First-principles data

r2SCAN meta-GGA run on B2 MgAg in Pm3̄m, No. 221, +1.5% biaxial strain in the (001) plane (remark: doubtful: the k-mesh, or the interpolation on it, may be too coarse) finished: mean in-plane stress (negative in compression) = 1.084 GPa
RPBE run on rhombohedral KNbO₃, -2.25% biaxial strain in the (0001) plane finished: mean in-plane stress (negative in compression) = -5.274 GPa